Lu2CAt2 in P-3m1, sheet, 1 layer by r2SCAN+D3(BJ) -> cleaving energy 0.32 J m-2
ZrS$_{3}$ in No. 11, ultrathin sheet, thickness of 2 layers by r2SCAN+D3(BJ)-ATM -> cleaving energy 0.30 J m-2
In$_{2}$Zn$_{2}$S$_{5}$ in No. 160, ultrathin sheet, number of layers: 1 by r2SCAN+D3(BJ) -> cleaving energy 0.88 J m-2
Sn$_{3}$TeSe$_{8}$ in No. 166, ultrathin sheet, thickness of 2 layers by rVV10 -> cleaving energy 0.38 J m-2
Pd$_{2}$GeO$_{6}$ in No. 12, ultrathin sheet, thickness of 3 layers by r2SCAN+D3(BJ)-ATM -> cleaving energy 0.31 J m-2
InScS$_{3}$ in No. 36, ultrathin sheet, thickness of 2 layers by HSE06+D3 -> cleaving energy 0.24 J m-2
WSTe in No. 6, ultrathin sheet, thickness of 2 layers by r2SCAN+D3(BJ) -> cleaving energy 0.47 J m-2
InSe$_{2}$ in No. 12, ultrathin sheet, number of layers: 1 by rVV10 -> cleaving energy 0.40 J m-2
HBiSe$_{2}$O$_{6}$ in No. 9, ultrathin sheet, thickness of 2 layers by PET-MAD-S 1.6+D3(BJ) (machine-learned potential) -> cleaving energy 0.37 J m-2
Ta$_{2}$PdTe$_{6}$ in No. 12, ultrathin sheet, number of layers: 1 by rVV10 -> cleaving energy 0.45 J m-2
Sb$_{6}$Se$_{2}$Te$_{7}$ in No. 8, ultrathin sheet, number of layers: 1 by HSE06+D3 -> cleaving energy 0.25 J m-2
IrHgCl$_{6}$ in No. 5, ultrathin sheet, number of layers: 1 by rev-vdW-DF2 -> cleaving energy 0.22 J m-2
W$_{2}$Ta$_{2}$O$_{11}$ in No. 166, ultrathin sheet, thickness of 2 layers by PET-OMAD-S+D3(BJ) (machine-learned potential) -> cleaving energy 0.58 J m-2
MgSnSi2O6 in R3, sheet, 1 layer by HSE06+D3 -> cleaving energy 0.23 J m-2
Zr$_{2}$HfS$_{6}$ in No. 162, ultrathin sheet, thickness of 3 layers by rev-vdW-DF2 -> cleaving energy 0.33 J m-2
WO$_{2}$Cl$_{2}$ in No. 9, ultrathin sheet, number of layers: 1 by rVV10 -> cleaving energy 0.22 J m-2